Calculated properties

r²SCAN+rVV10 run on (10-10) surface of LaCl3, top La atom (originally bonded to 8 Cl) carrying 1 NH2 (the surface has 1 Cl fewer), in-plane supercell area: 1.96 nm2 finished: atomic charge of La from Bader analysis = 2.14 e, total Bader charge of the ligands = -0.63 e, displacement of the La atom toward the vacuum = -0.01 angstrom, shortest surface bond of the La atom = 2.89 angstrom, number of surface atoms still bonded to the La atom = 7